Computed values

When Ti2BiSb3 in Fmm2 (+0.5% biaxial strain in the (001) plane) is calculated with HSEsol, the calculated band gap is 0.00 eV.
We ran hybrid DFT (HSE06) on ZnWO4 in C2/c and found that its calculated band gap is 4.57 eV.
We ran DFT (PBEsol) on CsAuSe2 in P4/mbm (at 0.5 GPa) and found that its calculated band gap is 0.80 eV.
Experimentally, V3Pd (Pm-3n) has a band gap of 0 eV (A15, a metal, no gap). We ran AM05 on A15 V3Pd in Pm-3n and found that its calculated band gap is 0.00 eV.